At the DFT-r2SCAN level, Ba2AgIn in P4/mmm shows an unscreened intraband plasma energy of 3.40 eV, a smallest principal value of unscreened ħω_p of 3.30 eV, a lowest plasmon energy of 8.96 eV, a LSPR quality factor −ε′/ε″ (λ = 633 nm) of 0.33, a solar-weighted absorptance of an optically thick sample of 41 % and a visible light transmittance of a 10 nm film of 43 %.